First-principles data

With RPBE//rev-vdW-DF2, we obtain for the splitting of CH3CH* into CH3* and CH* on the NbSi2(10-12) surface with silicon as the outermost layer an activation barrier from the adsorbed reactant of 1.85 eV.

With HSE06 (relaxed in HSE06), we obtain for the nitrogen-on-oxygen substitutional defect in amorphous indium-gallium-zinc oxide (In:Ga:Zn molar ratio of 4:2:3) (at an O site originally bonded to In at 2.05 Å, In at 2.10 Å, In at 2.11 Å) (remark: a learned potential made the glass; not checked against measurements, and a related check on crystals missed; the RPA puts such levels lower in energy; one site in one model) a transition level below conduction band (+1/-1) of 0.65 eV.

With r2SCAN-D4//ωB97X-D3(BJ), we obtain for the gas-phase ion-pair formation e⁻ + Ga(OMe)2 → Ga(OMe)⁺ + OCH3⁻ + e⁻ (remark: not checked against measurements) a thermochemical threshold energy at 0 K of 9.12 eV.

Calculations on N(CH3)2* on Si/Ti-terminated Ti5Si3(0001) with rev-vdW-DF2 (remark: this method missed its lab check; the program warned about an electronic state) yield a formation energy (against CH4(g), NH3(g) and H2(g)) of 0.17 eV.

With PBEsol (partly with r2SCAN force constants) + T-matrix and Boltzmann transport, we obtain for Ge_In in bixbyite indium sesquioxide (S6-symmetric In site, charge +1, no free-carrier scattering, 1e20 defects/cm³) (remark: the same calculation in r2SCAN missed its lab check on dopants that give free carriers) a lattice thermal conductivity at 300 K (with only the defect's mass change) of 12.6 W/(m K).

Calculations on the reaction [C5H7O2]* + Ru(tmm)(CO)3 → [C5H7O2]Ru(tmm)(CO)2* + CO (Ru(tmm)(CO)3 = tricarbonyl(trimethylenemethane)ruthenium) at a full inhibitor layer of acetylacetone (enol) (bound by Hacac → C5H7O2* + ½ H2; 2.7 per nm²) on bare Co(0001) slab (1.47 nm² cell) with r2SCAN+rVV10 (remark: not checked against measurements; an unconfirmed saddle) yield a transition-state energy (relative to the separated reactants) of 1.64 eV and an activation barrier (from the adsorbed state) of 2.18 eV.

With HSE06, we obtain for polar orthorhombic HfO2 (space group 29) with a cation-site Si fraction of 3.12% (stress-free, one quasi-random Hf31SiO64 cell) a mean static permittivity (at fixed strain) of 21.9, a static permittivity along the long axis a (at fixed strain) of 18.7, a static permittivity along b (at fixed strain) of 24.2 and a static permittivity along the polar axis c (at fixed strain) of 22.8.

With r2SCAN, we obtain for an In atom (neighbours O at 2.10, 2.12, 2.18, 2.20, 2.26 and 2.38 Å; nearest metal Ga at 2.95 Å; 4.54 Å from the defect) at an O vacancy holding one H (charge 0; as H on metal; the missing O was bonded to 3 Ga; nearest metals Ga at 1.7 Å, Ga at 1.8 Å, Ga at 2.2 Å, Ga at 3.4 Å and Ga at 3.5 Å) in amorphous In-Ga oxide (In:Ga = 1:5) (remark: not checked against measurements; a learned potential made the glass; it may ionize in a larger cell; this method's Ga and In couplings were 30 to 70% too small in two measured radicals; the isotropic part lacks core polarization; this form is never the stable one in HSE06) an isotropic ¹¹⁵In hyperfine coupling of 104 MHz, a principal ¹¹⁵In hyperfine value (smallest in size) of 104 MHz, a principal ¹¹⁵In hyperfine value (middle in size) of 104 MHz and a principal ¹¹⁵In hyperfine value (largest in size) of 106 MHz.

Calculations on one CH4 molecule in borophosphosilicate glass (Si28B6P4O75, B:P:Si = 3:2:14) (at one cell's bottleneck, centred 2.88 Å from the nearest atom of the undisturbed glass, closest contact H to O 2.45 Å) with r2SCAN on r2SCAN+rVV10 geometries (remark: not checked against measurements; the glass is a bond-switching model; bonds of the glass change; the gas only turns or shifts at the saddle; counted from a lower form of the glass) yield a barrier to permeation (highest point of the easiest path through the glass, relative to the free gas) of 1.29 eV and a barrier to diffusion (highest point of the easiest path through the glass, relative to the lowest site) of 1.33 eV.

Calculations on adsorbed Zn(C2H5)F on W(110) with rev-vdW-DF2 (remark: an adsorbate has partly split) yield a shortest bond from adsorbate Zn to surface W of 2.71 Å, a shortest bond from adsorbate F to surface W of 1.98 Å, a Zn-C bond length within the adsorbate of 1.97 Å, a C-H bond length within the adsorbate of 1.10 Å, a C-C bond length within the adsorbate of 1.52 Å and a Zn-F bond length within the adsorbate of 2.31 Å.

Calculations on a shorted capacitor of tetragonal (P4mm) PbTiO3 (001) between Pt(001) electrodes (17 cation planes thick, ending in TiO2, at -3% biaxial strain, fcc Pt strained to fit the film, abrupt single-domain model) with TASK on r2SCAN+rVV10 geometries (remark: not checked against measurements) yield an out-of-plane electric field in the film (negative if it opposes the polarization) of 0.3 MV/cm.

With ωB97M-V//r2SCAN+rVV10, we obtain for adsorbed ZrCl4 on clean GaAs(110) (coverage 0.74 per nm², intact) (remark: the same calculation in r2SCAN+rVV10 missed its lab check) an adsorption energy (negative if bound) of -1.32 eV.

With LAK on r2SCAN geometries, we obtain for an O atom (bonded to 2 In and 1 Ga; 3.29 Å from the defect) at an O vacancy holding two H (charge +2; as one H on metal and a hydroxyl; the missing O was bonded to 2 In, 1 Ga and 1 Zn; nearest metals In at 2.0 Å, Zn at 2.1 Å, Ga at 2.3 Å, In at 2.8 Å and Zn at 3.2 Å) in amorphous form of InGaZnO4 (remark: such values missed their lab check; a learned potential made the glass) a quadrupole coupling C_Q of ¹⁷O of 5.84 MHz.

With r2SCAN+rVV10, we obtain for the band of the Hf-O stretch of OH bonded to Hf (one mode per cell) at the reacting site before the step O-H* + WF6 → O-WF5* + HF on (-111) facet of monoclinic HfO2 hydroxylated to 2.3 terminal and 2.3 bridging OH sites per nm² (1.3 nm² cell) a mean length of the stretching bonds of 2.037 Å and a Cartesian force constant between the bond's two atoms (along the bond) of 12.6 eV/Å².

With r2SCAN ΔSCF on r2SCAN+rVV10 geometries, we obtain for a surface C atom (bonded to 3 H, and to C of the adsorbate; 2.0 Å below the adsorbate-free surface's top heavy atom) beside reacted hexafluorobutadiene (turned into C5H3F6 (with CH3 from the slab, on Si)) on α-cristobalite SiO2(101) with 2.4 OSiMe3 and 2.4 OH per nm² (coverage 0.61 per nm²) (remark: its lab check passed, but had no case like this; one of several forms of this termination; other products may be lower) a core-level C 1s binding energy (from the vacuum level of the adsorbate-free surface, calibrated to one measured line) of 289.69 eV.

With RPBE//r2SCAN+rVV10, we obtain for the reaction Ni(acnac)2* + 2 H* (on O) → Ni vacancy holding 2 H + Ni(acnac)2(g) (acnac = 4-iminopent-2-en-2-olate) at a top Ni atom (originally bonded to 5 O) on clean (100) surface of NiO (1.38 nm² cell) (remark: not checked against measurements) a desorption energy of the etch product of -1.09 eV.